When Mo4BSi (No. 124) is calculated with HSE06 (remark: doubtful: it includes the strain energy of another functional's geometry), the formation energy per atom is -0.3 eV/atom. When the Cr2La3N6 (1 0 1) surface (No. 139) (7.5-Å-thick slab) is calculated with HISS (remark: doubtful), the maximum local spin moment is 1.808 μ_B.